When an In atom (neighbours O at 2.15, 2.15, 2.28, 2.28 and 2.43 Å; nearest metal Zn at 2.98 Å; 1.89 Å from the defect) with the most spin in its sphere at an O vacancy (charge +1; the missing O was bonded to 1 In, 1 Ga and 1 Zn; nearest metals In at 1.9 Å, Zn at 2.1 Å, Ga at 2.3 Å, In at 3.0 Å and In at 3.4 Å) in InGaZnO$_{4}$ in the amorphous state is calculated with r²SCAN (remark: not checked against measurements; a learned potential made the glass; it may ionize in a larger cell; this method's Ga and In couplings were 30 to 70% too small in two measured radicals; the isotropic part lacks core polarization; this form is never the stable one in HSE06), the ¹¹⁵In hyperfine tensor average (A$_{xx}$ + A$_{yy}$ + A$_{zz}$)/3 is 3429 MHz, the principal value of A(¹¹⁵In) with the smallest magnitude is 3383 MHz, the ¹¹⁵In hyperfine coupling tensor principal component (intermediate in magnitude) is 3385 MHz and the principal value of A(¹¹⁵In) with the largest magnitude is 3520 MHz.